Relaxed structures from a DFT study of interstitial O at the As core of the 90° Shockley partial in GaAs (F-43m)

They can include metastable forms and reference structures, such as a clean host or a free molecule. Learned potentials proposed many of the starting structures, and made any amorphous part.

The defect in the dipole's cell (As288Ga288O), relaxed in r2SCAN:
577
Lattice="19.6274 -19.6999 0.0151 21.968 19.6999 -0.0305 0 0 16.0337" pbc="T T T"
As 20.442 -16.825 0.029
Ga 22.732 -16 0.022
As 15.704 -13.506 0.024
As 22.627 -13.544 0.013
Ga 18.022 -12.695 0.02
As 10.981 -10.256 0.03
As 17.973 -10.237 0.013
Ga 13.315 -9.412 0.005
Ga 20.29 -9.429 0.005
As 20.31 -6.971 0.001
Ga 8.591 -6.122 0.026
Ga 15.695 -6.133 0.001
As 8.499 -3.665 0.027
Ga 3.81 -2.872 0.028
As 18.523 -0.415 -0.006
As 38.195 -0.41 0.007
Ga 1.123 0.416 0.042
As 21.141 2.876 -0.01
As 35.495 2.906 0.008
Ga 30.628 3.539 0.04
Ga 23.476 3.704 -0.011
Ga 37.811 3.742 0
Ga 16.639 3.768 -0.005
As 30.634 6.045 0.047
As 16.706 6.206 0
As 23.585 6.159 -0.004
Ga 19 7.007 -0.006
Ga 25.919 6.958 0.007
Ga 32.959 6.955 0.009
As 25.95 9.421 0.005
As 19.016 9.455 0.001
Ga 28.277 10.24 0.019
Ga 14.409 10.258 0.023
Ga 21.316 10.271 -0.004
As 21.273 12.726 -0.001
As 28.246 12.708 0.004
Ga 16.654 13.523 0.015
Ga 23.58 13.541 -0.002
As 23.471 15.996 -0.005
Ga 18.82 16.824 0.009
As 36.174 -3.721 0.055
As 3.459 -0.419 0.092
Ga 7.912 0.396 0.065
As 14.364 12.716 0.064
Ga 13.881 0.628 0.268
Ga 11.641 0.614 1.306
Ga 31.082 -0.372 1.478
Ga 12.172 -6.05 1.949
As 12.233 -3.568 1.856
As 28.74 -0.627 1.886
Ga 24.321 0.42 1.923
As 10.973 2.938 1.897
Ga 8.711 7.022 1.942
As 16.998 -16.8 2.042
Ga 19.303 -15.98 2.036
As 19.18 -13.528 2.024
As 26.054 -13.503 1.989
Ga 14.536 -12.681 2.036
Ga 21.483 -12.717 2.016
As 21.433 -10.263 2.008
As 14.49 -10.217 2.02
As 28.31 -10.243 1.979
Ga 30.618 -9.474 1.99
Ga 9.818 -9.397 2.04
Ga 16.82 -9.404 2.021
Ga 23.732 -9.447 2.003
As 23.74 -6.999 1.996
As 30.59 -7.036 1.991
As 9.824 -6.904 2.025
As 16.84 -6.943 2.021
Ga 26.041 -6.215 1.985
Ga 19.173 -6.138 2.009
As 26.096 -3.768 1.972
As 5.023 -3.678 2.04
As 19.292 -3.68 2.01
Ga 28.398 -3.063 1.962
Ga 21.627 -2.853 1.99
Ga 35.011 -2.858 2.046
Ga 14.674 -2.804 1.978
As 21.964 -0.406 1.974
As 34.881 -0.372 1.984
Ga 17.49 0.422 2.023
Ga 39.304 0.449 2.009
As 4.247 2.871 2.012
As 17.715 2.881 1.997
As 24.648 2.864 1.979
Ga 27.034 3.633 1.996
Ga 20.018 3.708 1.996
Ga 34.34 3.728 2.042
Ga 6.501 3.755 1.966
Ga 13.213 3.83 1.965
As 27.103 6.108 2.001
As 13.27 6.25 1.994
As 20.126 6.164 1.996
As 34.177 6.177 2.017
Ga 29.456 6.902 2.05
Ga 15.567 7.013 2
Ga 22.436 6.989 1.999
As 22.47 9.447 2.001
As 29.472 9.399 2.019
As 15.569 9.455 2.01
Ga 17.861 10.266 2.003
Ga 24.787 10.264 2.005
As 17.817 12.716 2.008
As 24.758 12.726 2.005
Ga 20.107 13.538 2.002
Ga 27.078 13.559 2.01
As 19.996 15.992 1.999
Ga 22.282 16.819 1.997
As 21.98 19.278 2.004
Ga 32.822 -6.092 2.056
As 32.704 -3.574 2.124
Ga 7.342 -2.796 2.074
As 15.203 -0.394 2.055
Ga 4.658 0.422 2.08
As 31.98 2.86 2.103
As 7.038 -0.341 2.211
As 32.725 0.582 2.886
As 11.751 -0.36 3.633
Ga 11.184 -2.749 3.917
As 25.391 -0.434 3.929
Ga 27.735 0.363 3.942
Ga 9.862 3.806 3.926
As 9.851 6.24 3.938
As 20.449 -16.822 4.041
Ga 22.741 -15.997 4.035
As 15.712 -13.509 4.039
As 22.625 -13.546 4.022
Ga 18.028 -12.697 4.031
Ga 24.915 -12.724 4.009
As 10.986 -10.255 4.041
As 24.863 -10.278 4.005
As 17.98 -10.242 4.021
Ga 27.158 -9.478 3.99
Ga 13.309 -9.376 4.019
Ga 20.295 -9.431 4.014
As 20.318 -6.975 4.008
As 27.144 -7.045 3.995
As 13.318 -6.89 3.991
Ga 29.45 -6.314 4.005
Ga 22.629 -6.153 4
Ga 15.674 -6.099 4.024
Ga 8.669 -6.007 4.036
As 29.428 -3.903 3.995
As 22.741 -3.697 3.99
As 36.203 -3.705 4.015
As 15.766 -3.634 4.029
As 8.695 -3.499 4.04
Ga 3.783 -2.883 4.033
Ga 25.055 -2.881 3.983
Ga 18.146 -2.839 4.011
As 3.454 -0.426 4.033
As 38.251 -0.407 4.031
Ga 1.14 0.422 4.023
Ga 14.049 0.402 4.042
Ga 20.858 0.427 4.008
Ga 35.957 0.459 4.007
As 28.221 2.787 4
As 14.286 2.877 3.95
As 21.156 2.878 3.993
As 7.58 2.999 3.995
Ga 16.577 3.699 3.993
Ga 23.492 3.701 3.985
Ga 37.807 3.738 4.025
As 16.677 6.158 3.998
As 23.599 6.162 3.994
Ga 12.138 7.034 3.993
Ga 18.977 6.977 3.998
Ga 25.934 6.972 3.997
Ga 32.96 6.955 4.031
As 19.003 9.431 4
As 25.973 9.443 4.002
As 12.125 9.465 3.994
Ga 14.413 10.278 3.994
Ga 21.304 10.257 4.004
Ga 28.306 10.281 4.012
As 14.376 12.732 4.002
As 21.264 12.713 4.004
As 28.306 12.769 4.006
Ga 16.665 13.54 4.004
Ga 23.569 13.53 4.005
As 23.452 15.985 4.003
Ga 18.849 16.83 4.004
As 18.511 -0.395 4.066
As 35.495 2.894 4.057
Ga 30.672 3.506 4.145
As 30.64 6.029 4.056
Ga 31.575 -2.861 4.264
Ga 8.072 0.608 4.298
As 30.969 -0.5 4.857
Ga 10.31 0.601 5.332
As 28.737 -0.672 5.889
As 10.946 2.925 5.905
As 19.177 -13.534 6.04
As 26.048 -13.507 6.027
Ga 14.524 -12.688 6.038
Ga 21.481 -12.722 6.03
As 21.428 -10.268 6.021
As 28.306 -10.259 5.994
As 14.488 -10.224 6.019
Ga 23.727 -9.452 6.008
Ga 30.605 -9.476 6.017
Ga 9.817 -9.394 6.041
Ga 16.818 -9.414 6.023
As 16.845 -6.956 6.013
As 23.73 -7.006 6.007
As 30.598 -7.047 6.02
As 9.822 -6.904 6.039
Ga 26.03 -6.225 6.001
Ga 19.176 -6.145 6.01
Ga 12.168 -6.048 6.015
As 26.067 -3.786 6.004
As 4.998 -3.71 6.029
As 19.299 -3.69 6.001
As 12.219 -3.562 6.01
Ga 28.355 -3.068 5.99
Ga 21.632 -2.86 5.995
Ga 35.076 -2.9 6.025
Ga 7.302 -2.817 6.024
As 21.982 -0.415 5.992
As 34.81 -0.442 5.959
Ga 24.307 0.427 5.95
Ga 39.35 0.439 6.032
As 4.239 2.873 6.029
As 17.693 2.879 6.002
As 24.639 2.872 5.985
Ga 13.234 3.722 5.963
Ga 20.012 3.697 5.993
Ga 27.01 3.671 5.976
Ga 6.503 3.752 6.026
As 27.093 6.135 6.001
As 13.258 6.174 5.978
As 20.12 6.157 6
As 34.172 6.164 6.034
Ga 29.444 6.935 6.029
Ga 8.711 7.002 5.96
Ga 15.546 6.995 5.993
Ga 22.435 6.977 5.998
As 15.555 9.447 5.995
As 22.466 9.436 6.005
As 29.465 9.421 6.019
Ga 17.855 10.249 5.998
Ga 24.784 10.248 6.006
As 17.818 12.698 5.995
As 24.748 12.708 6.007
Ga 20.108 13.533 6.008
Ga 27.066 13.533 6.006
As 20 15.987 6.008
Ga 22.289 16.821 6.013
As 22.041 19.286 6.026
As 16.995 -16.812 6.065
Ga 19.299 -15.988 6.052
Ga 32.883 -6.243 6.055
As 32.852 -3.811 6.097
Ga 14.628 -2.773 6.055
As 6.752 -0.406 6.104
Ga 4.473 0.408 6.075
Ga 17.314 0.432 6.063
Ga 34.276 3.705 6.071
As 14.923 -0.323 6.193
As 31.968 2.795 6.182
Ga 32.534 0.378 6.476
As 10.199 -0.388 7.641
Ga 10.807 -2.776 7.919
As 25.421 -0.425 7.939
Ga 27.781 0.408 7.91
Ga 35.924 0.382 7.945
Ga 9.877 3.769 7.925
Ga 22.736 -15.999 8.046
As 15.687 -13.528 8.047
As 22.63 -13.541 8.034
Ga 18.008 -12.707 8.043
Ga 24.911 -12.684 8.02
As 17.966 -10.248 8.033
As 24.874 -10.241 8.014
Ga 13.31 -9.413 8.026
Ga 20.284 -9.434 8.025
Ga 27.177 -9.445 7.998
As 20.306 -6.975 8.021
As 27.188 -6.999 8.003
As 13.346 -6.941 7.997
Ga 22.62 -6.156 8.013
Ga 29.493 -6.215 8.019
Ga 8.59 -6.121 8.044
Ga 15.692 -6.134 8.02
As 29.547 -3.764 8.006
As 36.217 -3.779 8.01
As 8.497 -3.664 8.044
As 15.816 -3.678 8.01
As 22.725 -3.696 8.009
Ga 3.811 -2.877 8.05
Ga 18.172 -2.859 8.009
Ga 25.038 -2.87 7.999
As 18.525 -0.414 8.004
As 38.23 -0.431 8.017
Ga 20.847 0.429 7.979
As 28.179 2.837 7.979
As 7.635 2.874 8.005
As 21.144 2.878 7.999
As 14.361 3.008 8
Ga 23.481 3.702 7.991
Ga 37.774 3.715 8.041
Ga 16.638 3.773 8.003
As 30.606 6.092 8.047
As 9.843 6.202 7.956
As 16.703 6.212 8.002
As 23.586 6.158 8.005
Ga 12.139 6.981 7.982
Ga 18.999 7.007 8.004
Ga 25.921 6.96 8.009
Ga 32.943 6.956 8.031
As 12.131 9.41 7.986
As 25.948 9.422 8.015
As 19.012 9.455 8.008
Ga 14.422 10.22 8.016
Ga 28.278 10.235 8.029
Ga 21.315 10.267 8.01
As 14.392 12.658 8.042
As 21.272 12.721 8.015
As 28.246 12.705 8.018
Ga 16.676 13.481 8.004
Ga 23.579 13.535 8.016
As 23.471 15.991 8.017
Ga 18.844 16.804 8.016
As 20.448 -16.827 8.059
As 10.979 -10.255 8.05
As 3.47 -0.424 8.128
Ga 1.14 0.415 8.095
Ga 7.91 0.393 8.084
As 35.466 2.826 8.058
Ga 30.59 3.61 8.088
Ga 31.859 -3.018 8.168
Ga 13.883 0.626 8.281
As 32.439 -0.65 8.738
Ga 11.643 0.612 9.32
As 34.704 -0.616 9.828
As 12.232 -3.569 9.873
As 28.732 -0.487 9.926
Ga 24.268 0.427 9.942
As 10.974 2.933 9.912
As 19.172 -13.536 10.044
As 26.049 -13.514 10.006
Ga 14.471 -12.746 10.048
Ga 21.478 -12.718 10.034
As 14.461 -10.264 10.037
As 21.432 -10.263 10.026
As 28.3 -10.269 9.996
Ga 30.61 -9.525 10.002
Ga 16.794 -9.433 10.038
Ga 23.733 -9.439 10.019
As 30.595 -7.102 10.001
As 16.825 -6.964 10.038
As 23.75 -6.987 10.012
As 9.822 -6.904 10.043
Ga 19.158 -6.151 10.026
Ga 26.053 -6.185 10
Ga 12.17 -6.051 9.967
As 19.275 -3.689 10.027
As 26.135 -3.728 9.991
Ga 35.096 -3.033 10.034
Ga 21.604 -2.857 10.006
Ga 28.439 -2.949 9.992
Ga 14.672 -2.803 9.994
As 21.927 -0.407 9.997
Ga 17.492 0.427 10.036
Ga 39.252 0.424 10.049
As 4.25 2.864 10.032
As 17.714 2.888 10.01
As 24.628 2.869 9.996
Ga 34.159 3.563 10.044
Ga 6.501 3.747 9.984
Ga 20.02 3.71 10.009
Ga 27.004 3.664 10.001
Ga 13.215 3.824 9.98
As 27.088 6.129 10.018
As 34.102 6.066 10.028
As 13.272 6.242 10.007
As 20.124 6.168 10.012
Ga 8.705 7.001 9.958
Ga 15.572 7 10.014
Ga 22.437 6.986 10.013
As 15.573 9.436 10.022
As 22.466 9.445 10.019
As 29.465 9.409 10.041
Ga 17.863 10.253 10.019
Ga 24.786 10.258 10.022
As 17.819 12.7 10.023
As 24.756 12.72 10.024
Ga 20.107 13.528 10.022
Ga 27.078 13.552 10.029
As 19.997 15.981 10.021
Ga 22.28 16.813 10.019
As 21.948 19.27 10.04
As 16.99 -16.82 10.065
Ga 19.295 -15.988 10.059
Ga 9.814 -9.396 10.057
Ga 32.88 -6.324 10.096
As 5.023 -3.685 10.061
Ga 7.342 -2.8 10.093
As 15.205 -0.393 10.07
Ga 4.664 0.416 10.109
As 31.701 2.764 10.143
Ga 29.44 6.918 10.065
As 32.849 -3.903 10.175
As 7.043 -0.345 10.234
Ga 30.978 0.402 10.358
As 11.754 -0.36 11.649
Ga 11.185 -2.749 11.934
Ga 27.609 0.385 11.888
Ga 9.863 3.796 11.943
As 22.622 -13.551 12.037
As 15.674 -13.549 12.048
Ga 17.999 -12.722 12.044
Ga 24.911 -12.732 12.024
As 17.963 -10.263 12.036
As 24.856 -10.287 12.019
Ga 27.149 -9.496 12.003
Ga 13.297 -9.392 12.032
Ga 20.282 -9.444 12.029
As 27.133 -7.065 12.002
As 20.308 -6.986 12.022
As 13.312 -6.903 12.007
Ga 29.441 -6.368 11.996
Ga 22.618 -6.159 12.012
Ga 15.666 -6.107 12.04
As 29.421 -3.961 11.97
As 22.723 -3.703 12.001
As 15.759 -3.639 12.046
Ga 25.031 -2.882 11.982
Ga 18.136 -2.841 12.029
As 25.308 -0.43 11.967
As 38.042 -0.428 12
Ga 1.125 0.413 12.043
Ga 20.841 0.43 12.034
Ga 35.636 0.397 11.99
As 28.135 2.802 12.03
As 35.41 2.844 12.042
As 14.288 2.878 11.969
As 21.15 2.88 12.014
As 7.581 2.991 12.012
Ga 16.58 3.701 12.012
Ga 23.485 3.704 12.006
Ga 37.754 3.694 12.023
As 9.849 6.227 11.954
As 16.676 6.16 12.022
As 23.595 6.164 12.017
Ga 32.935 6.931 12.037
Ga 12.138 7.012 12.01
Ga 18.976 6.978 12.019
Ga 25.931 6.974 12.025
As 12.127 9.436 12.01
As 18.998 9.433 12.027
As 25.97 9.444 12.026
Ga 14.431 10.2 12.04
Ga 21.301 10.255 12.025
Ga 28.303 10.28 12.038
As 21.259 12.711 12.029
As 28.305 12.767 12.029
Ga 16.675 13.49 12.039
Ga 23.566 13.526 12.026
As 23.447 15.981 12.026
Ga 18.842 16.823 12.02
As 20.454 -16.829 12.054
Ga 22.743 -16.001 12.05
As 10.976 -10.274 12.054
Ga 8.668 -6.009 12.054
As 36.226 -3.762 12.061
As 8.696 -3.501 12.058
Ga 31.632 -3.083 12.131
Ga 3.78 -2.888 12.053
As 3.444 -0.431 12.054
As 18.498 -0.396 12.087
Ga 14.052 0.403 12.059
As 30.602 6.05 12.101
As 14.409 12.628 12.072
Ga 30.561 3.549 12.16
Ga 8.079 0.603 12.317
As 31.081 -0.695 12.591
Ga 10.315 0.599 13.351
As 28.822 -0.67 13.713
Ga 28.366 -3.068 13.94
As 10.948 2.924 13.925
As 19.169 -13.54 14.048
As 26.046 -13.511 14.042
Ga 21.476 -12.726 14.042
As 21.425 -10.271 14.035
As 28.302 -10.269 14.007
As 14.475 -10.247 14.032
Ga 23.725 -9.453 14.021
Ga 30.604 -9.496 14.027
Ga 16.807 -9.428 14.038
As 30.587 -7.071 14.023
As 16.839 -6.967 14.027
As 23.731 -7.004 14.017
Ga 19.171 -6.152 14.025
Ga 26.032 -6.221 14.005
Ga 12.167 -6.052 14.03
As 26.072 -3.775 13.988
As 4.999 -3.711 14.046
As 19.292 -3.694 14.017
As 12.219 -3.565 14.026
Ga 21.625 -2.864 14.011
Ga 7.303 -2.818 14.041
As 21.962 -0.417 14.022
Ga 24.278 0.433 13.992
Ga 39.243 0.423 14
As 4.242 2.87 14.043
As 17.692 2.879 14.024
As 24.621 2.875 14.02
Ga 6.505 3.749 14.041
Ga 13.236 3.721 13.985
Ga 20.01 3.698 14.016
Ga 26.988 3.67 14.021
As 27.087 6.133 14.038
As 34.139 6.119 14.037
As 13.258 6.172 14.003
As 20.119 6.158 14.022
Ga 8.71 6.994 13.974
Ga 15.549 6.984 14.031
Ga 22.433 6.978 14.021
As 22.465 9.436 14.026
Ga 24.783 10.248 14.029
Ga 17.854 10.25 14.035
As 17.813 12.703 14.049
As 24.748 12.708 14.027
Ga 20.102 13.54 14.033
Ga 27.065 13.534 14.025
As 19.985 15.998 14.036
Ga 22.276 16.824 14.031
As 21.97 19.285 14.016
As 16.983 -16.818 14.052
Ga 19.293 -15.995 14.052
Ga 14.501 -12.719 14.051
Ga 9.816 -9.4 14.056
As 9.822 -6.909 14.055
Ga 32.873 -6.284 14.076
As 32.857 -3.843 14.069
Ga 35.084 -2.937 14.056
Ga 14.627 -2.774 14.073
As 34.725 -0.491 14.082
As 6.755 -0.407 14.12
Ga 4.477 0.407 14.085
Ga 17.309 0.432 14.085
Ga 34.206 3.646 14.07
Ga 29.436 6.934 14.077
As 15.56 9.432 14.055
As 29.463 9.419 14.052
As 14.92 -0.323 14.213
As 31.905 2.646 14.173
Ga 32.386 0.157 14.405
As 10.201 -0.389 15.659
Ga 10.808 -2.776 15.936
O 31.691 -0.95 15.851
As 25.47 -0.437 15.93
Ga 27.864 0.351 15.859
Ga 9.878 3.774 15.943
Ga 24.908 -12.688 16.033
As 24.868 -10.247 16.028
Ga 27.17 -9.455 16.009
As 27.167 -7.013 16.01
As 13.347 -6.94 16.012
Ga 22.625 -6.156 16.025
Ga 29.47 -6.248 16.013
As 29.483 -3.808 15.968
As 15.818 -3.677 16.027
As 22.734 -3.695 16.018
Ga 18.175 -2.859 16.028
Ga 25.051 -2.879 15.997
Ga 31.735 -2.919 15.982
Ga 20.843 0.428 16.01
Ga 35.904 0.482 15.985
As 28.208 2.793 16.003
As 7.637 2.878 16.022
As 14.361 3.009 16.022
As 9.844 6.21 15.975
Ga 12.139 6.992 16.004
As 12.127 9.427 16.011
